PBEsol on HSE06 geometries predicts that Tc replacing Hf in monoclinic hafnium(IV) oxide (space group P2_1/c) (net charge +1, spin quantum number 1, approx. C1 local symmetry) has a summed spin population Σρ(Hf) of 0.04 electrons, a summed spin population Σρ(O) of 0.50 electrons and a summed spin population Σρ(Tc) of 1.45 electrons.